{"compound": "rock-salt ScSe", "space_group": "Fm-3m", "system": "Mo substituting for Sc, 1 in 16", "method": "r2SCAN+SOC", "density of electronic states g(E) within roughly 0.4 eV on either side of the Fermi level [states/eV per atom]": 0.600}
{"compound": "TaMo4Se10", "space_group": "P1", "system": "sheet, 1 layer", "method": "rev-vdW-DF2", "remark": "doubtful: it includes the strain energy of another functional's geometry", "formation enthalpy [eV atom⁻¹]": -0.60}
{"compound": "KNp2Se6", "space_group": "Immm", "system": "Cs substituting for K, 1 in 4", "method": "GGA-PBEsol", "unit-cell edge length a [Å]": 4.018, "lattice parameter b [Å]": 5.403, "unit-cell edge length c [Å]": 21.84, "average distance from the impurity site to the 8 nearest atoms [Å]": 3.467, "relative variation of the volume per atom [%]": 2.248}
{"compound": "Al3FeZr3Si2 (10-10)", "space_group": "P-62m", "system": "11.4 Å thick film", "method": "r2SCAN+rVV10", "E_vac − E_F [eV]": 3.66}
{"compound": "ZrSnCl6", "space_group": "R-3", "system": "point defect Sb_Sn, site fraction 1/4", "method": "GGA-PBEsol", "remark": "doubtful", "energy of substitution [eV]": 1.89}
{"compound": "Zr5TaC2N4", "space_group": "P-6m2", "system": "neutral N vacancy (6-fold site), 48-atom cell", "method": "r2SCAN+D3(BJ)", "density of electronic states g(E) within roughly 0.4 eV on either side of the Fermi level [states/eV per atom]": 0.253}
{"compound": "Zr3YN4", "space_group": "Pm-3m", "system": "point defect Ta_Zr, site fraction 1/12", "method": "HSE06", "energy of substitution [eV]": 2.08}
{"compound": "LiW15", "space_group": "Cmmm", "system": "middle pair", "method": "GGA-PBEsol", "remark": "doubtful", "binding energy E_b of the defect pair (negative for attraction) [eV]": 0.430}
{"compound": "MnTl2Br6", "space_group": "Fm-3m", "method": "LDA", "magnetization M [μB/atom]": 0.33}
{"compound": "TlAgS", "space_group": "Pnma", "system": "point defect Tl_i^{0}, 24-atom supercell, referenced to the pure elements", "method": "HSE06", "remark": "doubtful: it includes the strain energy of another functional's geometry", "formation energy E_f [eV]": 1.66}
{"compound": "In2V4CN", "space_group": "P-3m1", "method": "r²SCAN", "formation enthalpy [eV atom⁻¹]": -0.58}
{"compound": "Sn5GeSe6", "space_group": "C2/m", "system": "(010) surface, 12.5 Å film", "method": "MACE-MPA-0 (machine-learned potential)", "surface energy per unit area [J m⁻²]": 0.15}
{"compound": "Zn2RuY", "space_group": "I4/mmm", "system": "point defect V_Ru^{0}, supercell size: 32 atoms", "method": "r2SCAN+rVV10", "density of electronic states g(E) within roughly 0.4 eV on either side of the Fermi level [states/eV per atom]": 0.387}
{"compound": "Cu3Ag2 (1 1 0)", "space_group": "P4/nmm", "system": "8.1 Å thick film", "method": "HSE06", "remark": "doubtful", "E_vac − E_F [eV]": 4.36}
{"compound": "Fe9Se2S6", "space_group": "I4/mmm", "method": "HSE06", "remark": "doubtful", "computed E_gap [eV]": 0.00}
{"compound": "In2AuNa3", "space_group": "Fd-3m", "system": "point defect In_Au^{0}, supercell size: 24 atoms", "method": "r²SCAN", "mean outward NN displacement Δr around the defect [Å]": 0.092, "maximum displacement of a host atom from its unrelaxed position [Å]": 0.095}